Computed values

We ran r²SCAN on the (010) surface of Na2Mg3Mo4O16 [P1] and found that its surface energy is 0.46 J/m².

When SnGe2O6 [C2/c] is calculated with r²SCAN+rVV10, without spin-orbit coupling, over all directions, the electron effective mass is 0.35 electron masses.

When Ba2LaSbO6 [R-3] is calculated with Boltzmann equation in r²SCAN, the share of the lattice thermal conductivity that is tunnelling between modes at 300 K by the Boltzmann equation in r2SCAN is 29.95 %, the ratio of the best direction's lattice thermal conductivity to the worst's at 300 K by the Boltzmann equation in r2SCAN is 1.05, the lattice thermal conductivity in its worst direction at 300 K by the Boltzmann equation in r2SCAN is 1.13 W/(m K), the mean width of the phonons, as a share of their frequency, in r2SCAN at 300 K is 5.1 % and the mean lattice thermal conductivity at 300 K by the Boltzmann equation in r2SCAN is 1.15 W/(m K).

We ran r²SCAN, with independent particles on YRh3As2 [#59] (gap: HSE06, wavelength: 193, period: 100, width: 30, height: 150) and found that its film's refractive index n at 193 nm is 1.84 and its film's extinction coefficient k at 193 nm is 1.72.